amorphous InGaZnO4, O atom (of those within 4 Å) whose 1s level changes most at an O vacancy (charge +2); r²SCAN with a full core hole (remark: such values missed their lab check; a learned potential made the glass; some sites include a lasting rearrangement of the glass); 64-site average of the O K-shell photoabsorption threshold E_th (0.25 Mb crossing, 1 eV smearing, calibrated to the experimental ZnO peak position) 531.90 eV; lowest O K-edge XAS onset energy among 64 sites (at a cross section of 0.25 Mb, broadened by 1 eV, aligned to the experimental ZnO peak) 531.01 eV; O K-edge onset (σ = 0.25 Mb, 1 eV broadening, calibrated to expt. ZnO peak, max. of 64 sites) 532.91 eV; spread (1 s.d.) of the X-ray absorption onset at the oxygen K edge among 64 sites 0.44 eV; O K-edge absorption onset averaged over the 3 sites bonded to 2 Ga and 2 Zn (0.25 Mb threshold, 1 eV broadening, calibrated to the measured ZnO peak) 532.07 eV; O K-edge absorption onset averaged over the 4 sites bonded to 2 In and 1 Ga (0.25 Mb threshold, 1 eV broadening, calibrated to the measured ZnO peak) 531.50 eV
SiMeCl3 adsorbed on bare Rh(111), coverage 1.01 per nm², intact; rev-vdW-DF2 (remark: at best metastable, as a reacted form is lower in r2SCAN+rVV10); shortest Cl_ads–Rh_surf bond distance 2.66 Å
gas-phase dissociative ionization e⁻ + MoMeF4 → MoMeF3 + F⁺ + 2 e⁻; B2GP-PLYP-D3(BJ)//ωB97X-D3(BJ) (remark: not checked against measurements); minimum energy thermochemically required for the reaction at 0 K 21.47 eV
O2 on the fully Si–OH terminated 4H-SiC(0001) surface, coverage 1.02 per nm², intact; r²SCAN+rVV10 (remark: an idealized termination); surface distortion energy 0.00 eV; adsorbate strain energy (distortion/interaction analysis) 0.00 eV; interaction energy between the distorted adsorbate and distorted surface -0.13 eV; E_c^nl contribution to E_ads -0.08 eV; ZPE change on adsorption 0.02 eV; maximum adsorbate vibrational wavenumber (harmonic approximation) 1626 cm^-1
diffusion of the Sc self-interstitial along the coincidence interface of Al3Sc(111) with Ti-terminated TiN(111), matched at 1:4 surface cells, rotated by 0°, TiN strained by -3.4% and -3.4%; r2SCAN meta-GGA (remark: this method missed its lab check; an idealized interface; a path might leave an antisite behind; may depend on the cell's width); [10-1] migration barrier 0.92 eV; [-12-1] migration barrier 0.92 eV
zinc-blende indium phosphide (F-43m), O interstitial, with the pure elements as reservoirs; HSE06 hybrid DFT (remark: a lower state may be missing; not checked against measurements); formation energy with the Fermi level at midgap -1.00 eV; most stable charge state with the Fermi level at midgap 0.00 e; defect formation energy ΔH_D,q (q = 0, E_F = E_V) -1.00 eV
AlN (wurtzite), La content 25% of all cation sites, adjacent basal planes filled in turn by La, stress-free, Al36La12N48 cell, uniform polarization reversal through the layered hexagonal structure; DFT-LDA (remark: not checked against measurements; the saddle didn't fully converge); barrier height for polarization switching 286.5 meV per formula unit
α-cristobalite SiO2(101) with 4.9 Q³ silanols/nm², O atom (in C2H8GaHfO3; bonded to H, Hf and Ga) of the adsorbed product of the step Hf-O-H* + GaMe3 → Hf-O-GaMe2* + CH4 (earlier: HfCl4 binds at O-H and loses Cl as HCl, then H2O replaces the grafted group's Cl with OH, releasing HCl (three times)), coverage 0.61 per nm²; r²SCAN ΔSCF on r²SCAN+rVV10 geometries (remark: its lab check passed, but had no case like this; the product may have lower forms); O 1s core-level binding energy (CLBE, from the surface's pre-adsorption vacuum level, aligned to one measured peak) 538.27 eV; O 1s relative binding energy (substrate line set to zero) 0.29 eV; O 1s CLS in the initial-state approximation, relative to the substrate peak 0.30 eV; final-state contribution to the O 1s core-level shift relative to the substrate peak -0.01 eV
Pca2_1 Hf0.5Zr0.5O2 (100) slab in vacuum (6 cation layers), polar axis c, Hf and Zr in alternate planes, 1×2 cell, bare, doped with 1 Ti for Hf per 51 Å² cell, dopants in the outermost cation layer at the face with the lower vacuum level before doping; LDA on r²SCAN+rVV10 geometries (remark: the same calculation in r2SCAN+rVV10 missed its lab check; the doped film is only metastable with the dopants in the middle); titanium segregation energy E_seg (zero at mid-film, negative = more stable) -0.875 eV per Ti
decomposition of surface-bound CH3CH2CH2 to surface-bound CH3CHCH2 and hydrogen adatom on Mo(110); harmonic transition-state theory on RPBE//rev-vdW-DF2; log10 of the forward rate constant in s⁻¹ at 200 °C 10.5; log10 of the forward rate constant in s⁻¹ at 300 °C 10.9; log10 of the forward rate constant in s⁻¹ at 400 °C 11.2; log₁₀(k_−1/s⁻¹), reverse step, per site with θ = 1 for each reacting adsorbate, T = 300 °C 6.8
clean (111) surface of silver, recoil ejection of Ag from the surface, kick along the outward normal to the Ag atom, which has 9 Ag-Ag bonds to the surface and is outermost, 0.86 nm² cell at 0 K, one trajectory after a recoil of 3.86 eV; r²SCAN molecular dynamics; magnetisation integrated within the Ag's atomic spheres at t = 190.77 fs 0.00 Bohr magnetons; magnetisation integrated within the Ag's atomic spheres at t = 244.77 fs 0.29 Bohr magnetons
H-elimination step cyclo[CH(O)CH2CH2CHCHCH]* → cyclo[CCHCH(O)CH2CH2CH]* + H* on an Ru(0001) slab; harmonic transition-state theory on optB88-vdW//rev-vdW-DF2 (remark: the same calculation in rev-vdW-DF2 missed its lab check on barriers); log10 of the forward rate constant in s⁻¹ at 200 °C 8.0; log10 of the forward rate constant in s⁻¹ at 300 °C 8.9; log10 of the forward rate constant in s⁻¹ at 400 °C 9.6; log₁₀(k_−1/s⁻¹), reverse step, per site with θ = 1 for each reacting adsorbate, T = 300 °C 8.8
Al-N bond breaking by NH3(aq) in AlN modeled as an Al(OH)2(H2O)-NHAl(OH)2(H2O) cluster, 3 further explicit waters, etchant at 1 mol/L, a path on which the metal first binds the new group; LC-ωPBE-D3(BJ)/SMD//B3LYP-D4 (remark: this method missed its lab check; the metal has fewer neighbors than in many solids, so may react far more easily than its film; the metal may hold too few waters; ωB97M-V's barriers on metals are below measured ones; forms with a further bridge, which can be much lower, were left out); activation free energy at 25 °C (largest rise from the reactants or any earlier minimum) 70.2 kJ/mol; log10 of the Eyring rate constant per bond (s⁻¹) at 25 °C and 1 M etchant 0.5
Si(111):F with one F per top Si, etch step (*Si)3SiF + Cl(g) → (*Si)2SiClF + *Si• (Cl• breaking the Si-Si back bond), 1.15 nm² cell; r²SCAN+rVV10 (remark: this method missed its lab check on barriers; a barrierless path may exist; its electronic state is in doubt; semilocal DFT tends to lower or remove radicals' barriers; the saddle may be that of another motion); barrier height above an intermediate 0.33 eV; E_TS − E_intermediate for the reverse step 0.43 eV; overall activation energy, taken as the largest climb from any state to a later one 0.33 eV
3R-molybdenum disulphide (R3m), Ru interstitial; HSE06 hybrid DFT (remark: a lower state may be missing; a charge may not be stable; this method missed its lab check on levels); ZPL (e⁻ capture at q = +1) 0.69 eV; Franck–Condon shift for electron capture at charge +1 0.09 eV; average vibrational quantum for electron capture by a centre of charge +1 24 meV; lower bound on the HR factor for electron capture at charge +1 3.7; classical CC-diagram barrier to nonradiative electron trapping by a defect of charge +1 1.01 eV; peak emission energy E_em for electron capture at charge +1 (if radiative) 0.60 eV
HF-mediated Si–N bond cleavage in the SiF3-NHSiH3 cluster model of SiN_x in water, 3 further explicit waters, etchant at 1 mol/L, associative path; ωB97M-V/SMD//B3LYP-D4 (remark: this method missed its lab check); relative electronic energy of intermediate 3 (adduct, separated reactants as zero) -125.3 kJ/mol; electronic energy of the fourth transition state relative to the separated reactants (Si-N breaks and H transfer) -63.7 kJ/mol; electronic energy ΔE of the product complex referenced to the free reactants -126.8 kJ/mol
adsorbed SiCl2F2 on the Si-terminated (011) facet of PtSi (axes chosen so that b < a < c); rev-vdW-DF2 (remark: this method missed its lab check); adsorption energy (negative values indicate binding) -0.33 eV; energy of formation from HF(g), SiH4(g), HCl(g) and H2(g) -4.46 eV
Al3Zr (zirconium trialuminide) (I4/mmm), Al lattice sites left vacant at random, D023 structure, 5.8 per 100 lattice sites, or 8% of the Al sites; r²SCAN on PBEsol geometries; density of states at the Fermi level 0.34 states/(eV atom)
anatase TiO2 with 2 In for Ti and 2 Cl for O in 8 formula units, lowest arrangement found, stress-free; r²SCAN+rVV10 (remark: this method missed its lab check; the anatase cell is probably only metastable; these methods wrongly put other TiO2 phases below rutile); ΔE vs. rutile 64.5 meV per formula unit
adlayer of TaCp on Al-terminated Al3Ta(110), 1.86 nm² cell; rev-vdW-DF2; work function of the adsorbate-covered surface at 4.3 per nm² 3.58 eV; Bader net charge per adsorbed species (mean) at 4.3/nm² -0.17 e
[Si(C2H4NO2)(OH)5]2- (solvent: water), octahedral, singlet, ligand bound by 1 amine N; ligand, in any protonation state: glycinate; ωB97M-V/SMD//B3LYP-D4 with 12 explicit outer waters; total charge on the outer waters from IAO population analysis -0.73 e
aqueous reaction HF + H14Si9 (SMILES [SiH2]1[SiH]2[SiH2][SiH]3[SiH2][SiH]1[SiH2][SiH]3[SiH2]2) → H15FSi9 (SMILES F[SiH]1[SiH2][SiH]2[SiH2][SiH]([SiH3])[SiH2][SiH]1[SiH2]2), undissociated molecules at 1 mol/L in pure water, no explicit solvent; LC-ωPBE-D3(BJ)/SMD//B3LYP-D4 (remark: checked against only a few measurements; the continuum hydrates HF too weakly); ΔG at 25 °C -55.7 kJ/mol
transformation of SiF(NHSiH3)3 plus H2SO4 into SiH3(NH2) plus SiF(NHSiH3)2(OS(O)2(OH)) under aqueous conditions, undissociated molecules at 1 mol/L in pure water, no explicit solvent; ωB97M-V/SMD//B3LYP-D4 (remark: checked against only a few measurements); ΔG at 25 °C -32.9 kJ/mol; reaction electronic energy -39.6 kJ/mol
the aqueous conversion of [Cu(NH2OH)2(H2O)4]²⁺ (octahedral, doublet, ligand bound by 1 O on N and 1 amine N, protonated at O on N and amine N) to [Cu(NH2OH)2(H2O)3]²⁺ (square pyramidal, doublet, ligand bound by 2 amine N, protonated at O on N ×2), balanced by liquid water; ligand, in any protonation state: hydroxylamine; r²SCAN-D4/SMD//B3LYP-D4 with no outer waters (remark: not checked against measurements); standard Gibbs energy change (ΔG°, 25 °C) 13.1 kJ/mol